ordered Rb₀.₈K₀.₂I in No. 71, neutral native K interstitial (Kᵢ), 30-atom host supercell by r2SCAN -> calculated maximum gap around the Fermi energy 4.327 eV, calculated gap between the highest occupied and lowest unoccupied levels 0.000 eV
PbTi₃O₇ in No. 11, vanadium substituting for Ti (site 3 of 3), on 1 of 12 sublattice sites by PBEsol (remark: doubtful) -> calculated maximum gap around the Fermi energy 1.310 eV